Calculated properties

- isolated Co atom on a WSe2 monolayer under 1.5% in-plane biaxial tensile strain: HSE06//r2SCAN+rVV10 (remark: the same calculation in r2SCAN+rVV10 missed its lab check on barriers; the adatom is metastable, as it's lower once it enters or rearranges the surface; it may sink or react before it hops) activation energy for adatom hopping along the easiest direction 0.725 eV
- Al/Ag(111) (single adatom, 1.5% biaxial tensile strain): r2SCAN+rVV10 (remark: not checked against measurements) activation energy for adatom hopping along the easiest direction 0.059 eV, activation barrier for atomic exchange between the adatom and the surface layer 0.615 eV
- single Mn atom adsorbed on Au(111) at a biaxial strain of −1.5%: r2SCAN+rVV10 (remark: not checked against measurements) activation energy for adatom hopping along the easiest direction 0.072 eV, activation barrier for atomic exchange between the adatom and the surface layer 0.639 eV
- single Al atom adsorbed on Ir(111) at a biaxial strain of −3%: r2SCAN+rVV10 (remark: not checked against measurements) activation energy for adatom hopping along the easiest direction 0.185 eV